Simulation summary

Compound; Symmetry; Case; Method; Average nearest-neighbor distance ⟨dNN⟩ [Å]; Slab thickness between the outermost nuclei [Å]; min. internuclear distance [Å]
Al3P2As; Imm2; (010) surface, 17.8 Å film; GGA-PBE; 2.385; 16.17; 2.344